Calculations on a (001)-oriented Sc<sub>2</sub>NO surface (space group C2/c) (thickness t = 11.1 Å) with PBEsol (remark: doubtful: the cell isn't fully relaxed) yield a theoretical band gap of 0.00 eV. With r2SCAN, we obtain for a (001)-oriented Ti<sub>5</sub>Nb<sub>2</sub> surface (space group C2/c) (thickness t = 13.4 Å) a theoretical band gap of 0.00 eV. Calculations on MoNiB<sub>2</sub> (space group Pnma) with HSE06 yield a theoretical band gap of 0.00 eV. With TM, we obtain for a (110)-oriented NiAgAl<sub>2</sub> surface (space group P4/mmm) (thickness t = 8.2 Å) a theoretical band gap of 0.00 eV. Calculations on B<sub>4</sub>AsP<sub>3</sub> (space group P-43m) with WC yield a theoretical band gap of 1.06 eV. Calculations on a (10-11)-oriented PbRu<sub>2</sub>O<sub>6</sub> surface (space group P-31m) (thickness t = 13.4 Å) with PBEsol yield a theoretical band gap of 0.00 eV. Calculations on a (100)-oriented BaCa<sub>3</sub>Pd surface (space group I4mm) (thickness t = 11.4 Å) with SCAN+rVV10 yield a theoretical band gap of 0.00 eV. Calculations on Sn<sub>5</sub>Se<sub>4</sub> (space group P2<sub>1</sub>/c) with HSE06 yield a theoretical band gap of 0.00 eV.